SrPtP (P-6m2)
functional: DFT-r2SCAN
Pt 5d electron count per atom (filled states): 9.2
centroid of the occupied Pt 5d PDOS (EF = 0): -3.45 eV
P 3p electron count per atom (filled states): 4.1
centroid of the occupied P 3p PDOS (EF = 0): -3.43 eV

Rb3Be2F8 (R-3m)
functional: DFT-r2SCAN
Rb 4p electron count per atom (filled states): 6.0
centroid of the occupied Rb 4p PDOS (EF = 0): -6.38 eV
F 2p electron count per atom (filled states): 5.6
centroid of the occupied F 2p PDOS (EF = 0): -1.25 eV

Ba3MnSn2O9 (P-3m1)
functional: r2SCAN+U
Ba 5p electron count per atom (filled states): 5.9
occupied Ba 5p band centre relative to the VBM: -10.07 eV
Mn 3d electron count per atom (filled states): 4.8
occupied Mn 3d band centre relative to the VBM: -3.84 eV
Sn 5s electron count per atom (filled states): 0.6
occupied Sn 5s band centre relative to the VBM: -6.84 eV

SrGe7P12 (R-3)
functional: DFT-r2SCAN
Ge 4s electron count per atom (filled states): 1.3
occupied Ge 4s band centre relative to the VBM: -9.42 eV
Ge 4p electron count per atom (filled states): 2.5
occupied Ge 4p band centre relative to the VBM: -4.82 eV
P 3p electron count per atom (filled states): 3.5
occupied P 3p band centre relative to the VBM: -3.52 eV

NbPt8 (I4/mmm)
functional: DFT-r2SCAN
Nb 4d electron count per atom (filled states): 4.0
centroid of the occupied Nb 4d PDOS (EF = 0): -3.97 eV
Pt 5d electron count per atom (filled states): 8.9
centroid of the occupied Pt 5d PDOS (EF = 0): -3.59 eV

Ba6Sb2PS (P21/c)
functional: r2SCAN+rVV10
P 3p electron count per atom (filled states): 5.0
centroid of the occupied P 3p PDOS (EF = 0): -1.95 eV
S 3p electron count per atom (filled states): 5.5
centroid of the occupied S 3p PDOS (EF = 0): -3.79 eV

BaCo(CO3)F2 (P63)
functional: r2SCAN+U
O 2p electron count per atom (filled states): 4.9
occupied O 2p band centre relative to the VBM: -3.90 eV
F 2p electron count per atom (filled states): 5.8
occupied F 2p band centre relative to the VBM: -3.03 eV

TmVO4 (I41/amd)
functional: DFT-r2SCAN
Tm 5d electron count per atom (filled states): 1.1
occupied Tm 5d band centre relative to the VBM: -2.68 eV
V 3d electron count per atom (filled states): 2.9
occupied V 3d band centre relative to the VBM: -3.07 eV
O 2p electron count per atom (filled states): 4.8
occupied O 2p band centre relative to the VBM: -2.00 eV

C10H10N4 (P21212)
functional: r2SCAN+rVV10
C 2p electron count per atom (filled states): 2.7
occupied C 2p band centre relative to the VBM: -4.97 eV
H 1s electron count per atom (filled states): 0.7
occupied H 1s band centre relative to the VBM: -5.20 eV
N 2p electron count per atom (filled states): 3.5
occupied N 2p band centre relative to the VBM: -3.52 eV

Y7Zn2Te2 (Imm2)
functional: DFT-r2SCAN
Y 4d electron count per atom (filled states): 2.2
centroid of the occupied Y 4d PDOS (EF = 0): -1.54 eV
Zn 3d electron count per atom (filled states): 9.9
centroid of the occupied Zn 3d PDOS (EF = 0): -7.12 eV
Te 5s electron count per atom (filled states): 1.6
centroid of the occupied Te 5s PDOS (EF = 0): -12.50 eV

NbMnCo (Imma)
functional: DFT-r2SCAN
Nb 4d electron count per atom (filled states): 4.4
centroid of the occupied Nb 4d PDOS (EF = 0): -2.27 eV
Mn 3d electron count per atom (filled states): 5.7
centroid of the occupied Mn 3d PDOS (EF = 0): -2.77 eV
Co 3d electron count per atom (filled states): 7.8
centroid of the occupied Co 3d PDOS (EF = 0): -2.11 eV

Li2Ti2(PO4)3 (Pbcn)
functional: r2SCAN+U
Ti 3d electron count per atom (filled states): 2.0
occupied Ti 3d band centre relative to the VBM: -5.19 eV
P 3p electron count per atom (filled states): 1.0
occupied P 3p band centre relative to the VBM: -7.89 eV
O 2p electron count per atom (filled states): 5.1
occupied O 2p band centre relative to the VBM: -5.59 eV

U2Co3Si5 (Ibam)
functional: DFT-r2SCAN
Si 3p electron count per atom (filled states): 2.7
centroid of the occupied Si 3p PDOS (EF = 0): -3.93 eV

TiTa5Ru6 (Immm)
functional: DFT-r2SCAN
Ti 3d electron count per atom (filled states): 2.7
centroid of the occupied Ti 3d PDOS (EF = 0): -2.87 eV
Ta 5d electron count per atom (filled states): 3.8
centroid of the occupied Ta 5d PDOS (EF = 0): -3.12 eV
Ru 4d electron count per atom (filled states): 7.3
centroid of the occupied Ru 4d PDOS (EF = 0): -3.14 eV

Ba4CrTa3O12 (Im-3m)
functional: r2SCAN+U
O 2p electron count per atom (filled states): 5.0
centroid of the occupied O 2p PDOS (EF = 0): -5.98 eV

Fe2Pd6Zn (Fmmm)
functional: DFT-r2SCAN
Fe 3d electron count per atom (filled states): 6.4
centroid of the occupied Fe 3d PDOS (EF = 0): -4.05 eV
Pd 4d electron count per atom (filled states): 9.4
centroid of the occupied Pd 4d PDOS (EF = 0): -2.98 eV
Zn 3d electron count per atom (filled states): 10
centroid of the occupied Zn 3d PDOS (EF = 0): -7.32 eV